monoclinic ZrO2 [P2_1/c, monoclinic], Au atom occupying a Zr lattice site, net spin moment: 0 μB for charge -1, 1 μB for charge -2 by HISS (remark: the host also self-traps holes; such values missed their lab check) => emission bandwidth at 0 K for hole capture by a center of charge -2 0.61 eV
wurtzite GaN [P6_3mc, hexagonal], F–Mn defect pair (F_N–Mn_Ga), net spin moment: 4 μB for charge +2, 5 μB for charge +1 by DFT (r2SCAN) (remark: such values missed their lab check) => FWHM at 0 K of the luminescence from electron capture by a centre of charge +2 0.45 eV